With rSCAN, we obtain for InAlGa2As3Sb (space group Cm) (remark: doubtful: it includes the strain energy of another functional's geometry) an enthalpy of mixing ΔH_mix from the Cm end members InGa3As3Sb and InAl3As3Sb of -2.683 meV per atom.